Simulation summary

W2Se3Te (Pmn21); PBE+D3(BJ); formation enthalpy -0.43 eV per atom